Computed values

- shorted capacitor of polar (Pca21) Hf0.5Zr0.5O2 (001) on Ti-ended TiN(111) and under Ta-ended TaN(111), 8 cation planes thick, ordered alloy, rock-salt TiN and rock-salt TaN strained to fit the film, abrupt single-domain model, polarization counted from cubic fluorite, polarized away from the top interface: HSE06 band edges on the r²SCAN+rVV10 line-up (remark: this method missed its lab check; an electrode reconstructed; the film became distorted at an interface) electron barrier height for polarization directed away from the interface 1.43 eV, electron Schottky barrier height with polarization pointing toward the interface 0.77 eV, p-type Schottky barrier with polarisation pointing away from the interface 4.31 eV, p-type Schottky barrier with polarisation pointing towards the interface 4.97 eV
- shorted Hf₀.₅Zr₀.₅O₂-based FeCAP (Pca21 phase, (111) orientation) with Rh(111) electrodes, 6 cation planes thick, ordered alloy, fcc Rh strained to fit the film, abrupt single-domain model, polarization counted from cubic fluorite, with 1 O removed for each outermost cation at its top interface, polarized toward the top interface: RPBE on r²SCAN+rVV10 geometries (remark: the same calculation in HSE06 missed its lab check) electron barrier height for polarization directed away from the interface 1.71 eV, electron Schottky barrier height with polarization pointing toward the interface 1.22 eV, p-type Schottky barrier with polarisation pointing away from the interface 2.41 eV, p-type Schottky barrier with polarisation pointing towards the interface 2.89 eV